Hf3Co3Ga (Cmcm), neutral Hf-on-Ga antisite, 42-atom cell by r²SCAN → average DOS within approximately ±0.4 eV of the Fermi level 0.756 states/eV per atom
MnCoGa2 (I4/mmm, No. 139), neutral v_Co defect, periodic cell with 32 atoms by PBEsol → average DOS within approximately ±0.4 eV of the Fermi level 0.723 states/eV per atom, spin polarization P close to the Fermi level -0.87 %, net spin magnetic moment per cell 1.323 Bohr magnetons, largest on-site spin moment 2.692 Bohr magnetons
V6WMo (Amm2, No. 38), Mn_Mo defect, 1/4 substitution by PBEsol → average DOS within approximately ±0.4 eV of the Fermi level 1.219 states/eV per atom
ZrFe12 (Immm) by r2SCAN+rVV10 → average DOS within approximately ±0.4 eV of the Fermi level 0.579 states/eV per atom, spin polarization P close to the Fermi level -40.57 %, largest on-site spin moment 2.884 Bohr magnetons
Al4Hf2NbC6 (R-3m, No. 166), vanadium on the Hf site, 1/8 substitution by HSE06 → average DOS within approximately ±0.4 eV of the Fermi level 0.141 states/eV per atom
HfCoSi (Pnma, No. 62), neutral Co_i defect, periodic cell with 24 atoms by PBEsol → average DOS within approximately ±0.4 eV of the Fermi level 0.612 states/eV per atom
Y5Ir2Ga (Fmmm), Sn substituting for Ga, 1 in 4 by HISS → average DOS within approximately ±0.4 eV of the Fermi level 0.732 states/eV per atom
Rh3In (I4/mmm, No. 139), Zn_In defect, 1/8 substitution by HSE06 → average DOS within approximately ±0.4 eV of the Fermi level 0.533 states/eV per atom
TaTe5 (Cmcm, No. 63), neutral Ta_Te defect (2-fold site), periodic cell with 36 atoms by HSE06+D3(BJ) → average DOS within approximately ±0.4 eV of the Fermi level 0.303 states/eV per atom
HfNb5C4 (P-1), neutral C vacancy (next to 2 Hf and 4 Nb), 30-atom cell by HSE06 → average DOS within approximately ±0.4 eV of the Fermi level 0.369 states/eV per atom
hexagonal yttrium disilicide, As_Si defect, As doping level: 12.5% by PBEsol → average DOS within approximately ±0.4 eV of the Fermi level 0.504 states/eV per atom
InMn2Rh3 (P4/mmm) by optB88-vdW → average DOS within approximately ±0.4 eV of the Fermi level 0.701 states/eV per atom, spin polarization P close to the Fermi level 59.98 %, largest on-site spin moment 3.496 Bohr magnetons